Calculated properties

CuLi (Pm-3m) by MS2 => D(E) averaged from about 0.2 eV below to about 0.2 eV above E_F 0.301 states/eV per atom
V2MoFe (Fm-3m), at the lattice parameters of V2CrFe by r2SCAN+SOC => D(E) averaged from about 0.2 eV below to about 0.2 eV above E_F 0.380 states/eV per atom, maximum spin magnetic moment on a single atom 0.008 Bohr magnetons
Ti5Nb (P-62m) by SCAN+rVV10 => D(E) averaged from about 0.2 eV below to about 0.2 eV above E_F 1.401 states/eV per atom
SrAgSi3 (I4mm), biaxially strained by -1.2% in the (110) plane by r2SCAN => D(E) averaged from about 0.2 eV below to about 0.2 eV above E_F 0.227 states/eV per atom, energy relative to the unstrained structure 2.154 meV per atom, mean biaxial stress (tension positive) -1.498 GPa